Computed values

We ran ωB97M-V/SMD//B3LYP-D4 with no outer waters and a literature proton hydration energy on the aqueous half-reaction [MnF3(H2O)3] + e⁻ ⇌ [MnF3(H2O)3]⁻ (remark: this method missed its lab check; the method's mean absolute error on like measurements is 0.49 V) and found that its E⁰ vs. standard hydrogen electrode is 0.31 V.

When the aqueous half-reaction [Ti(OH)4(H2O)2] + H⁺ + e⁻ ⇌ [Ti(OH)3(H2O)3] is calculated with ωB97M-V/SMD//B3LYP-D4 with no outer waters (remark: this method missed its lab check; the method's mean absolute error on like measurements is 0.49 V), the E⁰ vs. standard hydrogen electrode is -0.33 V.

We ran ωB97M-V/SMD//B3LYP-D4 with 12 explicit outer waters on the aqueous half-reaction [Cu(CN)(H2O)4]⁺ + e⁻ ⇌ [Cu(CN)(H2O)3] + H2O (ligand, in any protonation state: cyanide) (remark: the method's mean absolute error on like measurements is 0.19 V) and found that its E⁰ vs. standard hydrogen electrode is 0.37 V.

We ran ωB97M-V/SMD//B3LYP-D4 with no outer waters and a literature proton hydration energy on the aqueous half-reaction [CeCl2(H2O)6]²⁺ + H2O + e⁻ ⇌ [CeCl2(H2O)7]⁺ (remark: this method missed its lab check; the method's mean absolute error on like measurements is 0.49 V) and found that its E⁰ vs. standard hydrogen electrode is 2.33 V.

We ran ωB97M-V/SMD//B3LYP-D4 with 12 explicit outer waters on the electrode reaction [Ge(OH)₅]⁻ + 2 H⁺ + 2 e⁻ = [Ge(OH)₃]⁻ + 2 H₂O in water (remark: the method's mean absolute error on like measurements is 0.19 V) and found that its E⁰ vs. standard hydrogen electrode is -0.27 V.

We ran ωB97M-V/C-PCM//B3LYP-D4 with no outer waters and a literature proton hydration energy on the aqueous half-reaction [Cu(C6H5O7)(H2O)3]⁻ + e⁻ ⇌ [Cu(C6H5O7)(H2O)]²⁻ + 2 H2O (ligand, in any protonation state: citrate) (remark: the same calculation in ωB97M-V/SMD missed its lab check) and found that its E⁰ vs. standard hydrogen electrode is 0.04 V.

When the aqueous half-reaction [MoCl3(OH)(H2O)2] + e⁻ ⇌ [MoCl3(OH)(H2O)2]⁻ is calculated with ωB97M-V/SMD//B3LYP-D4 with no outer waters and a literature proton hydration energy (remark: this method missed its lab check; the method's mean absolute error on like measurements is 0.49 V), the E⁰ vs. standard hydrogen electrode is 0.29 V.

We ran LC-ωPBE-D3(BJ)/SMD//B3LYP-D4 with no outer waters on the aqueous half-reaction [MoOF4(OH)]²⁻ + H⁺ + e⁻ ⇌ [MoF4(OH)2]²⁻ (remark: the same calculation in ωB97M-V/SMD missed its lab check; the method's mean absolute error on like measurements is 0.44 V) and found that its E⁰ vs. standard hydrogen electrode is -0.14 V.